First-principles data

## CH$_3$CH(CH$_3$)O* → CH$_3$C(CH$_3$)O* + H* on the Si-terminated C54-TiSi$_2$(111) surface
r2SCAN+rVV10//rev-vdW-DF2 results
remark: not checked against measurements
reaction energy for separately adsorbed reactants and products: 0.51 eV

## TiN(111), with a full layer of O in the places of the next N, and H on one O in three
r2SCAN+rVV10 results
remark: an idealized termination
d-band centroid of outermost-layer Ti measured from the Fermi level: 0.75 eV

## amorphous indium gallium zinc oxide with an atomic ratio of In:Ga:Zn = 2:1:1, O atom (bonded to 2 In and 1 Ga; to 2 In, 1 Ga and 1 Zn without the defect; 3.19 Å from the defect) at an O vacancy holding one H (charge +1; as H on metal; the missing O was bonded to 1 In, 1 Ga and 1 Zn; nearest metals Zn at 1.7 Å, In at 2.1 Å, Ga at 2.5 Å, Ga at 3.0 Å and Zn at 3.6 Å)
HSE06 on r2SCAN geometries results
remark: such values missed their lab check; a learned potential made the glass; includes a lasting rearrangement of the glass
C_Q (e²qQ/h) of ¹⁷O: 6.07 MHz

## ScAgSn (P-62m), r2SCAN structure
r2SCAN+SOC results
average Fermi velocity: 3.33 ×10⁵ m/s

## amorphous indium gallium zinc oxide with an atomic ratio of In:Ga:Zn = 10:1:1, O atom (bonded to 4 In; 3.51 Å from the defect) at an O vacancy holding one H (charge +1; as H on metal; the missing O was bonded to 4 In; nearest metals In at 2.2 Å, In at 2.2 Å, In at 2.3 Å, In at 2.3 Å and In at 3.4 Å)
LAK on r2SCAN geometries results
remark: such values missed their lab check; a learned potential made the glass
C_Q (e²qQ/h) of ¹⁷O: 1.94 MHz

## cubic GaAs, Zr incorporated on the Ga sublattice (Zr$_\text{Ga}$), charge +1, no free-carrier scattering
r2SCAN + T-matrix and Boltzmann transport results
remark: this method missed its lab check on dopants that give free carriers; the defect's scattering is probably a little low
defect concentration for a 10% reduction in lattice thermal conductivity at room temperature: 9e+18 cm⁻³
defect concentration for a 50% reduction in lattice thermal conductivity at room temperature: 1.5e+20 cm⁻³

## dried amorphous SiO2, with strained, exposed Si and 1.4 free OH per nm², surface O atom (bonded to 2 Si, and to Hf of the adsorbate; 1.0 Å below the adsorbate-free surface's top heavy atom; one of 2 alike) beside intact adsorbed HfF4, coverage 0.69 per nm²
r2SCAN on r2SCAN+rVV10 geometries results
remark: one small patch, and a learned potential made the glass; the surface is metastable, as it has a lower form; partly dissociated, with a bond stretched by over 18%; at best metastable, as a reacted form is lower
net Bader charge of the oxygen atom in the ground state: -1.56 e
final-state partial charge on O from Bader analysis, including the charge of the core hole: -0.91 e
initial-state O 1s CLS range over like atoms (max − min): 0.19 eV

## H$_2$* dissociation to 2 H* on Ir(111) pre-covered with 16.5 Si atoms/nm², 1.03 nm² cell
optB88-vdW//rev-vdW-DF2 results
remark: the same calculation in rev-vdW-DF2 missed its lab check on clean surfaces' barriers; the surface itself rearranges; the layer has a lower arrangement that the search missed; the layer is metastable
activation barrier relative to the adsorbed reactant: 0.79 eV

## ML NbOCl$_2$ (structure type: NbOI$_2$), at +2% strain along the metal-oxygen chain axis with the other axis held, relaxed from a polar start
DFT-LDA results
remark: not checked against measurements
valence band edge E$_v$ relative to the vacuum above the top surface: -6.070 eV
CBM energy referenced to the top-surface vacuum level: -5.277 eV

## the reaction SiH3Cl* → SiH3* + Cl* on Mo(111)
rev-vdW-DF2 results
remark: it probably has a faster way to split
silicon-chlorine distance in the activated complex (bond being broken): 2.49 Å
imaginary frequency of the transition state (magnitude, rigid slab): 112 cm^-1
net Bader charge of the adsorbate at the transition state: -0.90 e
ZPE difference between transition state and initial state: -0.01 eV

## clean amorphous InGaZnO$_4$ surface, Si atom (bonded to 3 H and N; Si-N 1.78 Å) of intact adsorbed trisilylamine, coverage 0.86 per nm²
r2SCAN on r2SCAN+rVV10 geometries results
remark: one small patch, and a learned potential made the glass; at best metastable, as a reacted form is lower
net Bader charge of the silicon atom in the ground state: 2.70 e
final-state partial charge on Si from Bader analysis, including the charge of the core hole: 1.98 e
adsorbate Bader electron gain in the core-hole state (overstates charge transfer): 0.18

## LiTaO$_3$ (R3c, rhombohedral), LiNbO3-type structure, in compression along [2-1-10], other stresses relaxed
HSE06 on r2SCAN geometries results
remark: on a coarse k-mesh that may miss the band edges
band gap at the r2SCAN maximum stress: 4.84 eV